{"formula": "MgPtAuIn", "sg": "F-43m, no. 216", "xc": "DFT (r2SCAN)", "interband ε2 (0.5 eV)": 48, "interband ε2 (0.75 eV)": 24, "interband ε2 (1 eV)": 25, "interband ε2 (1.25 eV)": 13, "interband ε2 (1.5 eV)": 10, "interband ε2 (2 eV)": 18}